First-principles data

An iron interstitial defect (Fe$_\text{i}$) in α-germanium (defect charge +1, spin magnetic moment 3 μ$_B$) was studied in r2SCAN meta-GGA (remark: rough, as its electronic state depends on the k-points; rough, as an atom is too loosely held to be harmonic), where its Fe–Ge stretching force constant for the 10th nearest Ge atom equals 1.0 eV/Å².